DFT results

When Ni₃CdN (space group Pm-3m, #221) (+2% biaxial strain in the (001) plane) is calculated with PBE, the density of states within about 0.2 eV of the Fermi level is 0.658 states/eV per atom, the energy relative to the unstrained cell is 8.270 meV/atom and the mean in-plane stress, positive in tension is 5.186 GPa.